Q: What does r2SCAN give for Sr3Pt4In4 (Immm)?
A: The total DOS at the Fermi energy calculated with SOC is 0.45 per eV per atom.

Q: What does r²SCAN+rVV10 give for Hg6As2BrCl2 (P-1)?
A: The total DOS at the Fermi energy calculated with SOC is 0.07 per eV per atom.

Task: estimate the r2SCAN result for HfNbGeC (P-3m1).
Answer: total DOS at the Fermi energy calculated with SOC 0.36 per eV per atom

Q: What does r2SCAN give for La7RuPt4 (Cm)?
A: The total DOS at the Fermi energy calculated with SOC is 0.69 per eV per atom and the SOC-corrected cohesive energy is 5.37 eV per atom.

Task: estimate the r2SCAN result for La5Ge2Bi (I4/mcm).
Answer: total DOS at the Fermi energy calculated with SOC 0.77 per eV per atom

Q: What does r2SCAN give for Cr4AuGaC2 (P-6m2)?
A: The total DOS at the Fermi energy calculated with SOC is 0.42 per eV per atom.

Task: estimate the r2SCAN result for Nb6PdAu (Pm-3).
Answer: total DOS at the Fermi energy calculated with SOC 1.38 per eV per atom

Task: estimate the r2SCAN result for CaAcMg2 (Fm-3m).
Answer: total DOS at the Fermi energy calculated with SOC 0.99 per eV per atom

Task: estimate the r2SCAN result for Y2Pt4Ga3Al (P-4m2).
Answer: total DOS at the Fermi energy calculated with SOC 0.51 per eV per atom

Task: estimate the r2SCAN result for Sr2AuSn (P21/m).
Answer: total DOS at the Fermi energy calculated with SOC 0.55 per eV per atom

Task: estimate the r2SCAN result for YbAmO4 (R-3m).
Answer: total DOS at the Fermi energy calculated with SOC 0.32 per eV per atom

Task: estimate the r2SCAN result for Mg3TiPt12 (P4/mmm).
Answer: total DOS at the Fermi energy calculated with SOC 0.81 per eV per atom and SOC-corrected cohesive energy 5.17 eV per atom

Task: estimate the r2SCAN result for SrLaAuZn (F-43m).
Answer: total DOS at the Fermi energy calculated with SOC 0.61 per eV per atom

Q: What does r2SCAN give for Ba2Pt3CuSi4 (P-4m2)?
A: The total DOS at the Fermi energy calculated with SOC is 0.55 per eV per atom.

Q: What does r2SCAN give for TaV3C (Pnma)?
A: The total DOS at the Fermi energy calculated with SOC is 0.55 per eV per atom and the SOC-corrected cohesive energy is 6.17 eV per atom.

Task: estimate the r2SCAN result for Ti3Mo2Pt (P4/mmm).
Answer: total DOS at the Fermi energy calculated with SOC 0.95 per eV per atom

Task: estimate the r2SCAN result for Zr4BiAs2P (P-6m2).
Answer: total DOS at the Fermi energy calculated with SOC 0.26 per eV per atom

Q: What does r2SCAN give for Sc4IrPt5 (C2/m)?
A: The total DOS at the Fermi energy calculated with SOC is 0.34 per eV per atom and the SOC-corrected cohesive energy is 5.92 eV per atom.

Q: What does r2SCAN give for SrSc2Pt2 (I4/mmm)?
A: The total DOS at the Fermi energy calculated with SOC is 0.47 per eV per atom.

Task: estimate the r²SCAN+rVV10 result for BiPtTe (Pmn2_1).
Answer: total DOS at the Fermi energy calculated with SOC 0.54 per eV per atom

Task: estimate the r2SCAN result for SrCa2Ir (Pnma).
Answer: total DOS at the Fermi energy calculated with SOC 0.55 per eV per atom

Q: What does r2SCAN give for Sr2Pt3Zn5 (Ibam)?
A: The total DOS at the Fermi energy calculated with SOC is 0.44 per eV per atom.

Task: estimate the r²SCAN+rVV10 result for Ba2Pd3AuSb4 (P-4m2).
Answer: total DOS at the Fermi energy calculated with SOC 0.47 per eV per atom

Task: estimate the r2SCAN result for YbFeB4 (Pbam).
Answer: total DOS at the Fermi energy calculated with SOC 0.55 per eV per atom

Q: What does r2SCAN give for BaCuPuO5 (C2/c)?
A: The total DOS at the Fermi energy calculated with SOC is 0.12 per eV per atom.

Q: What does r2SCAN give for MgPd6Sn (P4/mmm)?
A: The total DOS at the Fermi energy calculated with SOC is 0.73 per eV per atom.

Task: estimate the r2SCAN result for MgNiAu2 (I-4m2).
Answer: total DOS at the Fermi energy calculated with SOC 0.36 per eV per atom

Task: estimate the r2SCAN result for AgAu4 (I4/m).
Answer: total DOS at the Fermi energy calculated with SOC 0.27 per eV per atom

Q: What does r2SCAN give for In6Ga8Sn (R-3)?
A: The total DOS at the Fermi energy calculated with SOC is 0.40 per eV per atom.

Q: What does r2SCAN give for Fe2IrGa (F-43m)?
A: The total DOS at the Fermi energy calculated with SOC is 0.61 per eV per atom.

Q: What does r2SCAN give for ScPtZnAl (F-43m)?
A: The total DOS at the Fermi energy calculated with SOC is 0.41 per eV per atom and the SOC-corrected cohesive energy is 4.40 eV per atom.

Q: What does r2SCAN give for AgAuZn6 (P-6m2)?
A: The total DOS at the Fermi energy calculated with SOC is 0.21 per eV per atom.